DFT results

TiV2Ge2 in P4/mbm | DFT (PBEsol) | average volume per atom 14 Å^3/atom